| Compound | Symmetry | Case | Method | Remark | Electron affinity χ [eV] |
|---|---|---|---|---|---|
| (010)-oriented Ge1 O8 Ti2 Zr1 surface | Cmm2 | 9.9 Å thin film | r²SCAN+rVV10 | - | 5.86 |
| RbBaBr3 | Pmmn | (100) surface, 9.8 Å film | HSE06 | - | 1.86 |
| (100)-oriented Ge2 Si1 Sn3 surface | I-4m2 | slab thickness 8.6 Å, H-passivated | HSE06 | - | 3.35 |
| (11-20)-oriented Mg2 S4 Te1 Zn3 surface | R3m | 5.9 Å thin film | PBEsol | - | 3.43 |
| manganese gallate (MnGa2O4) | C2/m | (010) surface, 7.5 Å thin film | PBEsol | not the ground state | 4.08 |
| HfV2O6 | C2/m | (110) surface, 9.7 Å film | PBEsol | - | 4.41 |
| (010)-oriented ordered Cd0.5Hg0.5Se surface | Cm | 4.3 Å thin film | PBEsol | - | 4.04 |
| (010)-oriented Al2 In1 Sb3 surface | Cc | 13.3 Å thin film | WC | - | 4.00 |
| (001)-oriented antiferroelectric sodium cyanide surface | - | 9.7 Å thin film | MS1 | - | 2.31 |
| (100)-oriented N3 Ta1 Zr1 surface | Pnma | 11.4 Å thin film | HSE06 | - | 4.94 |
| Hf3 S2 Se1 Te3 | R3 | 2D sheet, 4-layer-thick film | r2SCAN | - | 4.72 |
| At2Br | C2 | sheet, 1 layer | TASK | - | 4.57 |
| Rb2PdO2 | Immm | (010) surface, 12.3 Å film | HSE12s | - | 1.53 |
| (11-20)-oriented Cs1 Rb1 Se4 Y2 surface | P-6m2 | 8.4 Å thin film | PBEsol | - | 2.29 |
| F1 Ga1 S1 | - | 2D sheet | HISS | - | 4.13 |
| MgHgSe2 | Pna21 | (100) surface, 3.7 Å film | r2SCAN | - | 3.73 |